## In4GeS3 in Pmmn, (100) surface, 5.5 Å film
PBEsol results
electron affinity χ: 4.11 eV

## AcSCl in F-43m, (110) surface, 22.1 Å film
HSE06 results
electron affinity χ: 1.44 eV

## BaI4 in P-1, (100) face, film thickness 5.7 Å
r2SCAN+D3(BJ)-ATM results
electron affinity χ: 4.59 eV

## CuAsO2 in P-1, free-standing 2D crystal, 1 layer thick
r2SCAN+D3(BJ) results
electron affinity χ: 2.31 eV

## silicon disulfide (SiS2) in Pna21, (110) face, film thickness 13.9 Å
GAM results
electron affinity χ: 5.08 eV

## Na2HOBr in P21/m, (010) face, film thickness 3.7 Å
r2SCAN results
remark: doubtful: this method may have relaxed the cell to another structure than the given one
electron affinity χ: 1.81 eV

## MgSbSe2I in C2/m, (100) face, film thickness 6.6 Å
r2SCAN results
electron affinity χ: 4.53 eV

## LaAgF4 in P4/mmm, (101) face, film thickness 13.2 Å
r2SCAN+D3(BJ) results
electron affinity χ: 2.90 eV

## BaGaGeH in P3m1, (11-20) surface, 10.8 Å film
HISS+SOC results
electron affinity χ: 2.89 eV

## Cd2STe in Pmn21, (100) face, film thickness 13.1 Å
r2SCAN+D3(BJ) results
electron affinity χ: 4.04 eV

## Y2CS in P63/mmc, (11-20) surface, 9.2 Å film
LDA results
electron affinity χ: 3.56 eV

## CdZn2S2Te in P3m1, (11-20) face, film thickness 10.2 Å
SG4 results
electron affinity χ: 3.88 eV

## double perovskite barium holmium tantalate, (110) face, film thickness 11.9 Å
PBEsol results
remark: doubtful: the run may have ended in a false, metastable or unconverged electronic or spin state
electron affinity χ: 4.21 eV

## BaAg2GeS4 in I222, (010) face, film thickness 10.3 Å
mTASK results
electron affinity χ: 2.70 eV

## CaIn2SnBi2 in Pmc21, (110) surface, 4.2 Å film
r2SCAN results
electron affinity χ: 3.89 eV

## ZrI2, Cl substituting for I (site 1 of 2) in a sheet, 1 in 24
WC results
remark: doubtful
electron affinity χ: 3.48 eV